DFT results

A metal with a share of the trapped electrons at an O vacancy (charge 0) in amorphous ternary oxide containing gallium and zinc in a mole ratio of 1 to 5 was studied in r2SCAN (remark: such values missed their lab check; a learned potential made the glass; some sites include a lasting rearrangement of the glass), where its mean absolute ⁶⁷Zn quadrupolar coupling constant C_Q over 34 sites where that atom is Zn equals 22.8 MHz, its 34-site minimum of the magnitude of C_Q = eQV_zz/h for Zn-67 where the atom in question is Zn equals 9.1 MHz, its unsigned ⁶⁷Zn QCC (C_Q), max. over 34 Zn sites equals 56.9 MHz, its ⁶⁷Zn NQCC (C_Q) magnitude scatter (1σ, N = 34 Zn sites) equals 11.6 MHz, its site-averaged ⁶⁷Zn quadrupolar coupling magnitude abs(C_Q) over 6 sites bonded to 2 O equals 40.6 MHz and its site-averaged ⁶⁷Zn quadrupolar coupling magnitude abs(C_Q) over 28 sites bonded to 3 O equals 19.0 MHz.
Within r2SCAN, the nearest metal to an H on metal at an O vacancy holding two H (charge 0) in amorphous In-Ga-Zn oxide (In:Ga:Zn = 1:2:1) (remark: such values missed their lab check; a learned potential made the glass; some sites include a lasting rearrangement of the glass) is found to have a mean absolute ⁶⁷Zn quadrupolar coupling constant C_Q over 4 sites where that atom is Zn of 22.6 MHz, a 4-site minimum of the magnitude of C_Q = eQV_zz/h for Zn-67 where the atom in question is Zn of 10.7 MHz, an unsigned ⁶⁷Zn QCC (C_Q), max. over 4 Zn sites of 49.2 MHz, a ⁶⁷Zn NQCC (C_Q) magnitude scatter (1σ, N = 4 Zn sites) of 17.9 MHz, a magnitude of the ⁷¹Ga quadrupole coupling constant C_Q, averaged over 9 sites where the metal is Ga of 18.4 MHz and a magnitude of the weakest ⁷¹Ga NMR quadrupolar coupling C_Q among 9 such Ga sites of 8.7 MHz.
Within LAK on r2SCAN geometries, a metal with a share of the trapped electrons at interstitial H (charge -1; with two electrons trapped on metals) in amorphous ternary oxide containing indium and zinc in a mole ratio of 1 to 1 (remark: such values missed their lab check; a learned potential made the glass; most sites may ionize in a larger cell; most sites include a lasting rearrangement of the glass; most sites are probably less stable than at charge +1) is found to have a mean absolute ⁶⁷Zn quadrupolar coupling constant C_Q over 13 sites where that atom is Zn of 17.0 MHz, a 13-site minimum of the magnitude of C_Q = eQV_zz/h for Zn-67 where the atom in question is Zn of 9.6 MHz, an unsigned ⁶⁷Zn QCC (C_Q), max. over 13 Zn sites of 29.4 MHz and a ⁶⁷Zn NQCC (C_Q) magnitude scatter (1σ, N = 13 Zn sites) of 6.1 MHz.
Within HSE06 on r2SCAN geometries, the nearest metal to an H on metal at an O vacancy holding one H (charge +1) in amorphous Ga-Zn oxide (Ga:Zn = 1:2) (remark: such values missed their lab check; a learned potential made the glass; some sites include a lasting rearrangement of the glass) is found to have a mean absolute ⁶⁷Zn quadrupolar coupling constant C_Q over 5 sites where that atom is Zn of 18.0 MHz, a 5-site minimum of the magnitude of C_Q = eQV_zz/h for Zn-67 where the atom in question is Zn of 13.6 MHz, an unsigned ⁶⁷Zn QCC (C_Q), max. over 5 Zn sites of 20.5 MHz, a ⁶⁷Zn NQCC (C_Q) magnitude scatter (1σ, N = 5 Zn sites) of 3.1 MHz, a magnitude of the ⁷¹Ga quadrupole coupling constant C_Q, averaged over 16 sites where the metal is Ga of 17.7 MHz and a magnitude of the weakest ⁷¹Ga NMR quadrupolar coupling C_Q among 16 such Ga sites of 9.2 MHz.
The nearest metal to an H on metal at an O vacancy holding two H (charge 0) in non-crystalline In–Ga–Zn oxide with [In]:[Ga]:[Zn] = 2:1:3 was studied in r2SCAN (remark: such values missed their lab check; a learned potential made the glass), where its mean absolute ⁶⁷Zn quadrupolar coupling constant C_Q over 6 sites where that atom is Zn equals 28.0 MHz, its 6-site minimum of the magnitude of C_Q = eQV_zz/h for Zn-67 where the atom in question is Zn equals 10.3 MHz, its unsigned ⁶⁷Zn QCC (C_Q), max. over 6 Zn sites equals 57.8 MHz and its ⁶⁷Zn NQCC (C_Q) magnitude scatter (1σ, N = 6 Zn sites) equals 15.9 MHz.
Within HSE06 on r2SCAN geometries, a metal with a share of the trapped electrons at interstitial H (charge -1; with two electrons trapped on metals) in amorphous In-Zn oxide (In:Zn = 2:1) (remark: such values missed their lab check; a learned potential made the glass; most sites may ionize in a larger cell; some sites aren't minima in HSE06; some sites include a lasting rearrangement of the glass; most sites are probably less stable than at charge +1) is found to have a mean absolute ⁶⁷Zn quadrupolar coupling constant C_Q over 6 sites where that atom is Zn of 22.3 MHz, a 6-site minimum of the magnitude of C_Q = eQV_zz/h for Zn-67 where the atom in question is Zn of 14.9 MHz, an unsigned ⁶⁷Zn QCC (C_Q), max. over 6 Zn sites of 31.7 MHz and a ⁶⁷Zn NQCC (C_Q) magnitude scatter (1σ, N = 6 Zn sites) of 6.9 MHz.
Within r2SCAN, a metal with a share of the trapped electrons at an O vacancy (charge 0) in non-crystalline In–Ga–Zn oxide with [In]:[Ga]:[Zn] = 1:4:1 (remark: such values missed their lab check; a learned potential made the glass; some sites include a lasting rearrangement of the glass) is found to have a mean absolute ⁶⁷Zn quadrupolar coupling constant C_Q over 4 sites where that atom is Zn of 26.3 MHz, a 4-site minimum of the magnitude of C_Q = eQV_zz/h for Zn-67 where the atom in question is Zn of 14.3 MHz, an unsigned ⁶⁷Zn QCC (C_Q), max. over 4 Zn sites of 43.2 MHz, a ⁶⁷Zn NQCC (C_Q) magnitude scatter (1σ, N = 4 Zn sites) of 14.3 MHz, a magnitude of the ⁷¹Ga quadrupole coupling constant C_Q, averaged over 44 sites where the metal is Ga of 20.9 MHz and a magnitude of the weakest ⁷¹Ga NMR quadrupolar coupling C_Q among 44 such Ga sites of 6.1 MHz.
The nearest metal to an H on metal at interstitial H (charge -1) in non-crystalline In–Ga–Zn oxide with [In]:[Ga]:[Zn] = 5:1:6 was studied in LAK on r2SCAN geometries (remark: such values missed their lab check; a learned potential made the glass; some sites include a lasting rearrangement of the glass; most sites probably have a lower form), where its mean absolute ⁶⁷Zn quadrupolar coupling constant C_Q over 18 sites where that atom is Zn equals 20.2 MHz, its 18-site minimum of the magnitude of C_Q = eQV_zz/h for Zn-67 where the atom in question is Zn equals 9.2 MHz, its unsigned ⁶⁷Zn QCC (C_Q), max. over 18 Zn sites equals 29.9 MHz, its ⁶⁷Zn NQCC (C_Q) magnitude scatter (1σ, N = 18 Zn sites) equals 6.6 MHz, its average of abs(C_Q) for zinc-67 over the 14 sites where it is bound to 3 O and 1 H equals 21.0 MHz and its average of abs(C_Q) for zinc-67 over the 4 sites where it is bound to 4 O and 1 H equals 17.4 MHz.